Task: estimate the DFT (PBE) result for rutile O₂V.
Answer: density of states within about 0.2 eV of the Fermi energy 0.461 states/eV per atom, DOS spin polarization near EF 97.64 % and maximum local spin moment 1.179 Bohr magnetons

Task: estimate the DFT (r2SCAN) result for the (010) surface of ordered NbAs₀.₅P₀.₅ (space group #44) (d_slab = 6.9 Å).
Answer: density of states within about 0.2 eV of the Fermi energy 0.525 states/eV per atom

Q: What does DFT (LDA) give for a two-dimensional structure of AsHg₂I (space group #160) (3-layer)?
A: The density of states within about 0.2 eV of the Fermi energy is 0.099 states/eV per atom.

Q: What does DFT (PBEsol) give for the (101̄0) surface of FeSb (space group #194) (d_slab = 13.7 Å)?
A: The density of states within about 0.2 eV of the Fermi energy is 1.139 states/eV per atom, the DOS spin polarization near EF is -52.49 % and the maximum local spin moment is 1.780 Bohr magnetons.

Q: What does DFT (r2SCAN) give for the (010) surface of Zr2CSi (space group Pmc21) (15.1 Å film)?
A: The density of states within about 0.2 eV of the Fermi energy is 0.370 states/eV per atom.

Task: estimate the DFT (LDA) result for a film with its surfaces parallel to the (0001) planes of IrMn₃ (≈8 Å thick, Mn → Al substitution at the outermost Mn sites).
Answer: density of states within about 0.2 eV of the Fermi energy 0.955 states/eV per atom

Task: estimate the DFT (PBEsol) result for the (112̄0) surface of EuGeN₂ (space group #156) (d_slab = 3.5 Å) (remark: doubtful).
Answer: density of states within about 0.2 eV of the Fermi energy 0.841 states/eV per atom and DOS spin polarization near EF 80.45 %

Q: What does revPBE give for the (111) surface of α-W (d_slab = 4.6 Å) (remark: doubtful)?
A: The density of states within about 0.2 eV of the Fermi energy is 0.602 states/eV per atom.

Q: What does DFT (PBEsol) give for the (110) surface of Co₂FeMn (space group #99) (d_slab = 5.1 Å) (remark: doubtful)?
A: The density of states within about 0.2 eV of the Fermi energy is 1.312 states/eV per atom and the DOS spin polarization near EF is -43.70 %.

Task: estimate the DFT (PBEsol) result for the (111) surface of PdPt₃ (space group #221) (d_slab = 6.9 Å).
Answer: density of states within about 0.2 eV of the Fermi energy 2.213 states/eV per atom

Q: What does DFT (PBE) give for the (001) surface of CHf₃N₂ (space group #139) (d_slab = 13.8 Å)?
A: The density of states within about 0.2 eV of the Fermi energy is 0.251 states/eV per atom.

Task: estimate the DFT (LDA) result for the (100) surface of MnP-type CoP (d_slab = 12.5 Å).
Answer: density of states within about 0.2 eV of the Fermi energy 0.568 states/eV per atom

Q: What does DFT (PBE) give for TiNbRu2 (space group P4/mmm)?
A: The density of states within about 0.2 eV of the Fermi energy is 0.800 states/eV per atom and the average Fermi velocity is 3.305 10⁵ m/s.

Task: estimate the PBE+D3(BJ) result for As₂CdSi (space group #160).
Answer: density of states within about 0.2 eV of the Fermi energy 0.301 states/eV per atom

Q: What does DFT (PBE) give for the (001) surface of CaAg (space group Cmcm) (11.7 Å film)?
A: The density of states within about 0.2 eV of the Fermi energy is 0.695 states/eV per atom.

Task: estimate the DFT (PBEsol) result for a (110) film of CoTi (about 8 Å thick, with Mn for the outermost Ti).
Answer: density of states within about 0.2 eV of the Fermi energy 0.791 states/eV per atom, DOS spin polarization near EF -8.00 % and maximum local spin moment 3.454 Bohr magnetons

Task: estimate the DFT (r2SCAN) result for C38-type AlGeMn.
Answer: density of states within about 0.2 eV of the Fermi energy 0.344 states/eV per atom, DOS spin polarization near EF 41.06 % and maximum local spin moment 2.411 Bohr magnetons
Experiment gives AlGeMn (P4/nmm) an ordered moment of 1.7 μB (Cu2Sb type, for Mn, M(I) site).

Q: What does DFT (r2SCAN) give for a two-dimensional structure of CuO₂Sn (space group #99) (2-layer)?
A: The density of states within about 0.2 eV of the Fermi energy is 0.228 states/eV per atom.

Q: What does revPBE give for the (110) surface of CsCl-type LiAg (space group Pm-3m) (13.5 Å film)?
A: The density of states within about 0.2 eV of the Fermi energy is 0.318 states/eV per atom.

Task: estimate the DFT (PBE) result for FeLaSi (space group #129).
Answer: density of states within about 0.2 eV of the Fermi energy 0.889 states/eV per atom

Task: estimate the DFT (PBE) result for the (110) surface of PtS₂ (space group #205) (d_slab = 10.3 Å).
Answer: density of states within about 0.2 eV of the Fermi energy 0.577 states/eV per atom

Q: What does DFT (PBE) give for a film with its surfaces parallel to the (112̄0) planes of AlAs (≈9 Å thick, As → P substitution at the outermost As sites)?
A: The density of states within about 0.2 eV of the Fermi energy is 0.281 states/eV per atom.

Task: estimate the r²SCAN+SOC result for the (0001) surface of Li2AuP (space group P63/mmc) (7.8 Å film).
Answer: density of states within about 0.2 eV of the Fermi energy 0.085 states/eV per atom

Task: estimate the DFT (LDA) result for the (100) surface of As₂CaNi₂ (space group #139) (d_slab = 8.2 Å).
Answer: density of states within about 0.2 eV of the Fermi energy 0.505 states/eV per atom